Simulation summary

HSE06 on r2SCAN geometries run on amorphous InGaZnO4, Ga atom (bonded to 5 O; 2.52 Å from the defect) at interstitial H (charge +1; as a hydroxyl; nearest metals Zn at 2.5 Å, Ga at 2.5 Å, In at 2.6 Å, In at 3.4 Å and In at 3.4 Å) (remark: such values missed their lab check; a learned potential made the glass) finished: quadrupole coupling C_Q of ⁷¹Ga = -6.5 MHz